Simulation summary

BC2N (space group P2221) was studied in vdW-DF2, where its volume equals 6.3 Å³/atom. Cs2CaZnBr6 (space group Fm-3m) was studied in PET-OMat-S+D3(BJ) (machine-learned potential), where its bulk modulus equals 26 GPa. GeSiO4 (space group P63mc) was studied in DFT-PBEsol (remark: doubtful), where its hole mass (harmonic mean over directions) equals 1.807 m_e. Within DFT (LDA), RuNiSi4 (space group R-3m) (remark: doubtful: it includes the strain energy of another functional's geometry) is found to have a formation energy of -0.40 eV/atom.